## FeCd2Ag in P4/mmm, #123, (001) biaxial strain, ε = +1%
DFT (r2SCAN) results
remark: doubtful: the differences between the cells may be largely numerical noise or rounding
lowest optical-branch frequency at the BZ center (negative for an imaginary mode): 70.41 cm^-1

## LuAP in Imma, #74
DFT-PBEsol results
remark: doubtful: two programs disagree under PBEsol
static relative permittivity: 36.2
experimental value: LuAlO3 (orthorhombic, Pnma): static permittivity 12 (film, accumulation capacitance)

## MgZn2S3 in Cmc2_1, #36
DFT (r2SCAN) results
mass per unit volume: 3.379 g/cm3
nearest-neighbor distance averaged over all atoms: 2.352 Å
a-axis lattice constant: 3.871 Å
b: 20.24 Å
unit-cell parameter c: 6.303 Å
average nearest-neighbor distance at the 4-coordinate S site: 2.374 Å

## B2 YZn in Pm-3m, #221
AM05 results
DOS within ~0.2 eV of EF: 1.135 states/eV per atom
average vF: 2.935 10⁵ m/s